orthorhombic Zr2Hf2CN3 [Imm2], -2% biaxial strain in the (010) plane by PET-OMAD-S (machine-learned potential) => strain energy 18.73 meV per atom, average in-plane stress (σ_xx + σ_yy)/2 (tensile > 0) -13.41 GPa
tetragonal HfZrO4 (HZO) [P-4m2], +2% uniaxial strain along [110] by PBEsol => ε(0) 82.8 [observed: Hf0.5Zr0.5O2 (alloy, mixed orthorhombic/tetragonal): static permittivity 36 (298 K, 10 nm ALD film, oxygen-rich (10 s ozone dose), 1 kHz, zero bias, small-signal capacitance)]
Bi4S3Te3, freestanding sheet by PBE (remark: doubtful) => reciprocal of the direction-averaged inverse hole effective mass 0.772 m₀
NbSnO4 [P2/c] by PBEsol => atomic volume 12.3 Å^3/atom